DFT results

With HSE06, we obtain for YSnSi [Fdd2] (remark: doubtful: the cell and its end members may not have kept one structure) a formation energy referenced to the I41/amd phases of YSi$_2$ and YSn$_2$ of 77.60 meV atom⁻¹.
Calculations on Y$_2$Sn$_3$Si [C222$_1$] with PET-OMAD-S (machine-learned potential) (remark: doubtful: the cell and its end members may not have kept one structure) yield a formation energy referenced to the I41/amd phases of YSi$_2$ and YSn$_2$ of 50.11 meV atom⁻¹.